- rhombohedral Zn7S6Se (#160), neutral vacancy on the sulfur sublattice (V_S) (site 4 of 6), 42-atom cell, from the pure elements: SevenNet-l3i5 (machine-learned potential) E_f 3.91 eV
- monoclinic Bi2Se3O10 (#15): DD-RSH-CAM calculated maximum gap around the Fermi energy 6.452 eV, calculated energy gap between occupied and unoccupied states 6.452 eV